Relaxed structures from a DFT study of the gas-phase oxidative addition Ru(tmm)(CO)2 + GeH4 → RuH(GeH3)(tmm)(CO)2; tmm: trimethylenemethane

They can include metastable forms and fragments. Learned potentials proposed many of the starting structures.

A free molecule (6 C, 1 Ge, 10 H, 2 O and 1 Ru atoms, singlet), relaxed in ωB97X-D3(BJ):
20
pbc="F F F"
Ru -0.15 0.219 0.496
C 0.712 1.475 -1.095
H 0.178 1.423 -2.048
H 1.025 2.476 -0.783
C 1.515 0.351 -0.703
C 2.03 0.423 0.636
H 2.547 -0.45 1.045
H 2.372 1.39 1.014
C 0.938 -0.924 -1.041
H 1.423 -1.831 -0.67
H 0.452 -1.024 -2.017
C -0.32 -1.167 1.803
O -0.367 -2.006 2.578
C -0.581 1.642 1.719
O -0.809 2.503 2.431
Ge -2.061 -1.025 -0.634
H -1.642 -2.494 -0.462
H -2.145 -0.722 -2.141
H -3.479 -0.9 -0.04
H -1.638 0.642 -0.089
